We ran BLYP on the neutral point defect B_{i} in Ag6Cu5Al in Amm2 (36-atom simulation cell, with respect to the elemental phases) (remark: doubtful: it includes the strain energy of another functional's geometry) and found that its defect formation energy is 1.83 eV.

When a neutral Rh-on-Mg antisite in MgRh2Si in P4/mmm (32-atom cell, from the pure elements) is calculated with PBEsol, the defect formation energy is 1.02 eV.

When the neutral point defect Ge_{Hf} in HfGeO4 (hafnium germanate) in C2/c (24-atom simulation cell, with respect to the elemental phases) is calculated with MACE-MPA-0+D3(BJ) (machine-learned potential), the defect formation energy is 8.10 eV.

We ran HSE06 on the neutral point defect V_{P} (site 3 of 6) in ordered Ta0.375Nb0.625P in Amm2 (32-atom simulation cell, with respect to the elemental phases) (remark: doubtful: it includes the strain energy of another functional's geometry) and found that its defect formation energy is 4.54 eV.

When the neutral point defect V_{Br} in Fr2PdBr6 in Fm-3m (36-atom simulation cell, with respect to the elemental phases) is calculated with r2SCAN, the defect formation energy is 0.94 eV.

When a neutral Hf-on-Ti antisite in a sheet of HfTi2Te6 (36-atom cell, from the pure elements) is calculated with r2SCAN, the defect formation energy is -0.45 eV.

When the neutral point defect Au_{Zr} in ZrAuGa in P3m1 (54-atom simulation cell, with respect to the elemental phases) is calculated with PBEsol, the defect formation energy is 2.42 eV.

We ran r2SCAN on the neutral point defect As_{Ga} (site 4 of 6) in In2Ga6P3As5 in P1 (32-atom simulation cell, with respect to the elemental phases) and found that its defect formation energy is 2.46 eV.

We ran r2SCAN on the neutral point defect V_{Zr} in ordered Zr0.8Ti0.2N in I4/m (30-atom simulation cell, with respect to the elemental phases) (remark: doubtful) and found that its defect formation energy is 2.49 eV.

When the neutral point defect V_{Y} (next to 3 Bi and 3 P) in Y3PBi2 in P-3m1 (24-atom simulation cell, with respect to the elemental phases) is calculated with r2SCAN, the defect formation energy is 4.88 eV.

We ran rSCAN on a neutral Si vacancy (next to 3 Pt) in Mg4IrPtSi2 in P-6m2 (32-atom cell, from the pure elements) (remark: doubtful: it includes the strain energy of another functional's geometry) and found that its defect formation energy is 1.65 eV.

When the neutral point defect V_{Be} (14-fold site) in Be12Mo in I4/mmm (52-atom host supercell, Mo-rich regime) is calculated with r2SCAN, the defect formation energy is 1.36 eV.

When the neutral point defect V_{Ba} in BaCu2Sb2 in P4/nmm (30-atom simulation cell, with respect to the elemental phases) is calculated with optB88-vdW (remark: doubtful: it includes the strain energy of another functional's geometry), the defect formation energy is 3.47 eV.

When the neutral point defect H_{i} in 1T-chromium ditelluride (27-atom host supercell, Cr-rich regime) is calculated with SevenNet-0 (machine-learned potential) (remark: doubtful: it includes the strain energy of another functional's geometry), the defect formation energy is 0.65 eV.

When the neutral point defect Si_{Ge} (site 6 of 8) in ordered Sn0.25Si0.25Ge0.5 in P1 (32-atom simulation cell, with respect to the elemental phases) is calculated with mBEEF (remark: doubtful: it includes the strain energy of another functional's geometry), the defect formation energy is 0.11 eV.

We ran HSE06 on the neutral point defect V_{In} (site 1 of 2) in ordered In0.625Ga0.375Te in I4/mmm (32-atom simulation cell, with respect to the elemental phases) (remark: doubtful: it includes the strain energy of another functional's geometry) and found that its defect formation energy is 0.45 eV.

When a neutral Co-on-Fe antisite (next to 8 Co) in Fe5Co7Pt2 in C2/m (28-atom cell, from the pure elements) is calculated with r2SCAN, the defect formation energy is 0.48 eV.

We ran HSE06+D3(BJ) on the neutral point defect S_{i} in VSnS3Te in P3m1 (24-atom simulation cell, with respect to the elemental phases) (remark: doubtful: it includes the strain energy of another functional's geometry) and found that its defect formation energy is 0.51 eV.

When the neutral point defect Se_{W} in WSSe in Pnnm (24-atom simulation cell, with respect to the elemental phases) is calculated with r2SCAN+D3(BJ), the defect formation energy is 5.89 eV.

We ran PBEsol on the neutral point defect Ge_{Sn} (site 4 of 7) in ordered Sn0.4375Ge0.5625 in P1 (32-atom host supercell, Sn-rich regime) and found that its defect formation energy is -0.16 eV.

When the neutral point defect Se_{W} (next to 5 S and 1 Se) in TaW3S7Se in Pm (24-atom simulation cell, with respect to the elemental phases) is calculated with r2SCAN+SOC (remark: doubtful: it includes the strain energy of another functional's geometry), the defect formation energy is 6.03 eV.

When the neutral point defect V_{Sb} in SrPt5Sb in P-1 (42-atom simulation cell, with respect to the elemental phases) is calculated with r2SCAN+SOC (remark: doubtful: it includes the strain energy of another functional's geometry), the defect formation energy is 2.95 eV.

We ran MACE-MPA-0 (machine-learned potential) on the neutral point defect V_{Co} (8-fold site) in TiIr2Co3Al2 in P-4m2 (32-atom simulation cell, with respect to the elemental phases) and found that its defect formation energy is 1.21 eV.

When the neutral point defect V_{Pt} (4-fold site) in La2MnPt3As4 in P-4m2 (30-atom simulation cell, with respect to the elemental phases) is calculated with OFR2 (remark: not the ground state; doubtful: it includes the strain energy of another functional's geometry), the defect formation energy is 1.10 eV.

When the neutral point defect V_{Al} in Zn3Ga3Al in R-3 (28-atom simulation cell, with respect to the elemental phases) is calculated with HSE06 (remark: doubtful: it includes the strain energy of another functional's geometry), the defect formation energy is 0.29 eV.

When the neutral point defect Sn_{i} in AgMnSnSe4 in Imma (28-atom simulation cell, with respect to the elemental phases) is calculated with PBEsol, the defect formation energy is 0.28 eV.

When the neutral point defect V_{Ir} (site 1 of 3) in Ca2Ir5B4 in Fmmm (44-atom simulation cell, with respect to the elemental phases) is calculated with r2SCAN+SOC, the defect formation energy is 3.04 eV.

We ran r2SCAN on a neutral Ca vacancy in CaCuF6 in R-3 (32-atom cell, from the pure elements) and found that its defect formation energy is 13.77 eV.

We ran r2SCAN on a neutral O interstitial in MnFe6Ge in P-6m2 (24-atom cell, from the pure elements) and found that its defect formation energy is -1.31 eV.

We ran MS2 on the neutral point defect Cu_{i} in HfZrSn2S8 in P2/m (24-atom simulation cell, with respect to the elemental phases) (remark: doubtful: it includes the strain energy of another functional's geometry) and found that its defect formation energy is -0.15 eV.

We ran WC on the neutral point defect V_{Ni} (6-fold site) in LaNi3Cu in Imma (30-atom simulation cell, with respect to the elemental phases) (remark: doubtful: it includes the strain energy of another functional's geometry) and found that its defect formation energy is 1.24 eV.

When the neutral point defect V_{Hf} in Hf2Zr2Al3 in Cmmm (28-atom simulation cell, with respect to the elemental phases) is calculated with r2SCAN, the defect formation energy is 2.56 eV.